| Compound | Space group | Case | Method | Result |
|---|---|---|---|---|
| BiSbSe3 | Cm | P = 1.5 GPa | PBE+D3(BJ) | longest distance from Se to its first shell of neighbours 3.080 Å; change in volume -4.269 % |
| PtPdSe4 | P21/c | at 2 GPa | rev-vdW-DF2 | longest distance from Se to its first shell of neighbours 2.521 Å; change in volume -9.498 % |
| CdZnHg3SeTe4 | Cm | under biaxial strain of +0.8% in the (010) plane | DFT (PBE) | longest distance from Se to its first shell of neighbours 2.751 Å; strain normal to the (010) plane -0.647 % |
| Se | C2/m | P = 2 GPa | r2SCAN meta-GGA | longest distance from Se to its first shell of neighbours 3.074 Å; change in volume -3.351 % |
| Ge4SSe2Te | Pm | uniaxially strained by +1.5% along [100] | r²SCAN+rVV10 | longest distance from Se to its first shell of neighbours 2.571 Å; mean transverse strain -0.421 % |
| MnLiSeTe | Cm | uniaxially strained by -3% along [100] | DFT (PBEsol) | longest distance from Se to its first shell of neighbours 2.519 Å; mean transverse strain 1.171 % |
| Zn5SSe3Te | Imm2 | - | DFT (PBE) | longest distance from Se to its first shell of neighbours 2.491 Å |
| Nb2Pd3Se8 | Pbam | uniaxially strained by -2.4% along [100] | DFT (PBEsol) | longest distance from Se to its first shell of neighbours 2.609 Å |
| Ge2Sb2Se2Te3 | Cm | under biaxial strain of +1.5% in the (100) plane | DFT (PBEsol) | longest distance from Se to its first shell of neighbours 3.324 Å; strain normal to the (100) plane -0.396 % |
| β-SnSe | Cmcm | - | rev-vdW-DF2 | longest distance from Se to its first shell of neighbours 3.024 Å |
| Pb4Se3Te | C2/m | under biaxial strain of +1.5% in the (100) plane | DFT (PBEsol) | longest distance from Se to its first shell of neighbours 3.096 Å; strain normal to the (100) plane -1.655 % |
| MoW3S4Se4 | Pm | uniaxially strained by -1.5% along [010] | PBE+D3(BJ) | longest distance from Se to its first shell of neighbours 2.541 Å; mean transverse strain 0.250 % |
| GeSc2SeTe3 | Imm2 | - | DFT (PBE) | longest distance from Se to its first shell of neighbours 2.908 Å |
| NbW3Se8 | Pmm2 | - | r²SCAN+D3(BJ) | longest distance from Se to its first shell of neighbours 2.587 Å |
| LuAgSe2 | P212121 | - | r2SCAN meta-GGA | longest distance from Se to its first shell of neighbours 2.830 Å |
| PtHfSe4 | C2/m | under biaxial strain of +1.2% in the (100) plane | PBE+D3(BJ) | longest distance from Se to its first shell of neighbours 2.678 Å; strain normal to the (100) plane -1.197 % |
| W4S7Se | Pm | -1% uniaxial strain along [010] | PBE+D3(BJ) | longest distance from Se to its first shell of neighbours 2.532 Å; mean transverse strain 0.164 % |
| MoW3Se3Te5 | Pm | uniaxially strained by +0.8% along [010] | r²SCAN+D3(BJ) | longest distance from Se to its first shell of neighbours 2.697 Å |
| ZnCdMg2Se4 | Pm | uniaxially strained by -2% along [100] | DFT (PBE) | longest distance from Se to its first shell of neighbours 2.663 Å; mean transverse strain 0.606 % |
| GaAsP2Se6 | P2_1 | under biaxial strain of +1% in the (100) plane | DFT (PBEsol) | longest distance from Se to its first shell of neighbours 2.530 Å; strain normal to the (100) plane -0.369 % |
| Ti2ZrHfSe8 | Pmm2 | under biaxial strain of +1% in the (001) plane | DFT (PBEsol) | longest distance from Se to its first shell of neighbours 2.688 Å; strain normal to the (001) plane -0.585 % |
| Hf2ZrSe4Te2 | C2/m | +1.5% biaxial strain in the (100) plane | PBE+D3(BJ) | longest distance from Se to its first shell of neighbours 2.700 Å; strain normal to the (100) plane -0.687 % |
| Al4S3Se3 | P2/m | +0.75% uniaxial strain along [100] | PBE+D3(BJ) | longest distance from Se to its first shell of neighbours 2.707 Å; mean transverse strain -0.168 % |
| TiZr2SSe5 | Cm | P = 2 GPa | r²SCAN+D3(BJ) | longest distance from Se to its first shell of neighbours 2.678 Å; change in volume -5.042 % |
| BiSb3Se2Te4 | Cm | under biaxial strain of -1.6% in the (001) plane | DFT (PBEsol) | longest distance from Se to its first shell of neighbours 3.085 Å; strain normal to the (001) plane 1.364 % |
| MoW2NbSe8 | Imm2 | under biaxial strain of +0.75% in the (010) plane | PBE+D3(BJ) | longest distance from Se to its first shell of neighbours 2.577 Å; strain normal to the (010) plane -0.295 % |
| Hf4Se7Te | Pm | under biaxial strain of +1% in the (001) plane | PBE+D3(BJ) | longest distance from Se to its first shell of neighbours 2.681 Å; strain normal to the (001) plane -0.411 % |
| GaInHgSe4 | Aem2 | P = 2 GPa | DFT (PBEsol) | longest distance from Se to its first shell of neighbours 2.656 Å; change in volume -4.915 % |
| VTa3Se10 | Amm2 | P = 0.5 GPa | r2SCAN meta-GGA | longest distance from Se to its first shell of neighbours 2.613 Å; change in volume -1.589 % |
| SeS2 | C2 | under biaxial strain of +2% in the (010) plane | PBE+D3(BJ) | longest distance from Se to its first shell of neighbours 2.421 Å; strain normal to the (010) plane -2.477 % |
| Pt3TeSSe4 | Cm | at 3 GPa | r²SCAN+D3(BJ) | longest distance from Se to its first shell of neighbours 2.527 Å; change in volume -6.587 % |
| InCuSSe | Pmm2 | uniaxially strained by -0.75% along [100] | DFT (PBEsol) | longest distance from Se to its first shell of neighbours 2.588 Å; mean transverse strain 0.258 % |